DFT results

crystal; system; theory; remark; nuclear quadrupole coupling constant C_Q of ²H [MHz]; quadrupole asymmetry parameter η
non-crystalline InGaZnO₄ formed by cooling at 3 kelvin per picosecond; "H atom (neighbours In at 1.92 Å (which has 5 O), In at 1.99 Å (5 O); nearest O at 2.61 and 2.62 Å) at an O vacancy holding two H (charge +2; as one H on metal and a hydroxyl; the missing O was bonded to 3 In and 1 Zn; nearest metals In at 2.1 Å, In at 2.1 Å, In at 2.6 Å, Zn at 2.7 Å and Ga at 3.2 Å)"; r²SCAN; "such values missed their lab check, which had only other elements; a learned potential made the glass"; 0.056; 0.11